Simulation summary

compound, system, theory, remark, result
P in place of Ti at the coincidence-lattice heterointerface of C54 TiSi2(001) and N-terminated TiN(111), "most stable site, one solute atom per 1.38 nm², matched at 7:19 surface cells, rotated by 4.2°, TiN strained by -3.1% and -3.6%, with a the shortest axis and c the longest", r2SCAN, "an idealized interface, with no sites tried inside the TiN", solute-to-nearest-Si distance for the P solute 2.22 Å; solute-to-nearest-Ti distance for the P solute 2.51 Å; solute-to-nearest-N distance for the P solute 2.58 Å; Bader charge of solute P -1.43 e; P solute Voronoi volume 14.9 Å^3
P substituting for Sc at the coincidence interface of Al3Sc(111) with Si-terminated 3C-SiC(111), "most stable site, one solute atom per 1.16 nm², matched at 4:13 surface cells, rotated by 13.9°, SiC strained by 4.1% and 4.1%", r2SCAN, "an idealized interface, with no sites tried inside the SiC", solute-to-nearest-Si distance for the P solute 2.22 Å; solute-to-nearest-Al distance for the P solute 2.57 Å; Bader charge of solute P -1.91 e; Hirshfeld spin moment of the P solute 0.00 μB; P solute Voronoi volume 16.5 Å^3